PBE predicts that C15 LaOs2 has a magnetic moment per atom of 0.00 μ_B/atom.
G0W0@r²SCAN gives CaH(NH2) (#62) a lowest direct r2SCAN+G0W0 bandgap of 6.65 eV and a ΔE_g (direct minus fundamental, G0W0 from r²SCAN) of 0.26 eV.
r²SCAN0 gives K2LiScF6 (#123) an atomic volume of 13.5 A^3/atom.
r²SCAN with independent particles and HSE06's gap, at 589 nm predicts that La2Hf4O11 (#8) (gap: HSE06, wavelength: 589, thickness: 500) has a sub-direct-gap refractive index n(589 nm) of 2.09 and a birefringence at 589 nm (if below the direct band gap) of 0.014.
PBEsol predicts that LaPtAl (#62) has an atomic volume of 21.1 A^3/atom.
r2SCAN gives FeGaS3 (#186) a calculated energy gap of 1.01 eV.
r2SCAN predicts that spinel MnSc2Se4 has a calculated density of 4.45 g/cm³, an energy above the lowest-energy combination of other phases of -4 meV/atom and a crystal binding energy relative to isolated atoms of 4.74 eV atom⁻¹.
r²SCAN+rVV10 gives CsAgF2 (#140) a formation energy of -2.03 eV atom⁻¹.
r²SCAN+U+rVV10 gives Cu2MnBr4 (I-42m) a calculated density of 4.71 g/cm³ and an energy above the lowest-energy combination of other phases of 65 meV/atom.
r2SCAN predicts that GdFe4Ga2Al6 (#71) has a magnetic moment per atom of 0.01 μ_B/atom.
HSE06 predicts that Rb2Lu2TeS3 (#160) has a calculated energy gap of 1.62 eV.
r2SCAN predicts that YCo3Zn2 (#191) has a formation energy of -0.17 eV atom⁻¹.